First-principles data

According to DFT-HSE06, AlNbN2 (space group P6_3mc) has a theoretical lowest direct bandgap of 1.80 eV and a theoretical E_gap with SO coupling of 1.17 eV.

According to r2SCAN+rVV10, Be4Sb2Te3 (space group I41/amd) has a net magnetic moment μ of 0.00 μ_B/atom.

According to DFT-r2SCAN, SrCaW2O8 (space group I-4) has a volumetric mass density of 6.23 g cm⁻³, an E_compound − E_competing phases of 8 meV atom⁻¹ and an energy of cohesion of 6.42 eV atom⁻¹.

At the a hydrogen-like model (on r2SCAN+rVV10's band mass) level, substitutional zinc on the indium site in ordered In0.875Ga0.125P (space group F-43m) (remark: a hydrogen-like estimate) shows a deepest defect transition level, from the nearer of the VBM and CBM of 0.05 eV and an acceptor transition level of the dopant relative to the valence-band maximum of 0.05 eV.

At the DD-r2SCANH with spin-orbit coupling level, NaLaSe2 (space group C2/m) shows a DD-r2SCANH minimum direct gap minus fundamental gap of 0.04 eV.

At the DFT-r2SCAN level, Ir4Zn3Ga (space group Im-3m) shows a net magnetic moment μ of 0.00 μ_B/atom.

According to r2SCAN+rVV10, RbHf4Cl5 (space group P2/c) has an area-averaged γ of the equilibrium crystal shape (ECS) of 0.28 J m-2, an area fraction of the dominant facet family in the Wulff shape of 80 %, a particle flatness (Wulff model) of 7.18, an elongation of the Wulff polyhedron of 1.05, a sphericity Ψ of the equilibrium particle shape of 0.51 and a formation energy of a 5 nm nanoparticle of -1.539 eV atom⁻¹.

At the DFT-r2SCAN level, LiReO4 (space group I4_1cd) shows a volumetric mass density of 4.85 g cm⁻³, an E_compound − E_competing phases of -155 meV atom⁻¹ and an energy of cohesion of 5.41 eV atom⁻¹. As measured, LiReO4 (phase not stated) has a density of 4.61 g/cm³.